{"formula": "clean Ir(111) surface", "case": "band of the symmetric Co-C stretch of CH bonded to two C and Co (one mode per cell) at the reacting site after the step CoCp(CO)2 → Co(C5H5)(CO)* + CO*, 1.0 nm² cell", "xc": "rev-vdW-DF2", "remark": "the product may have lower forms", "d_avg of the bonds involved in the stretching mode [angstrom]": 2.076}
{"formula": "the gas-phase ligand exchange TaH(CH3)2Cl2 + BH3 → TaH2(CH3)Cl2 + BH2CH3", "xc": "PBE0-D3(BJ)//ωB97X-D3(BJ)", "remark": "not checked against measurements", "enthalpy of reaction at 298 K [kJ mol⁻¹]": -9.5}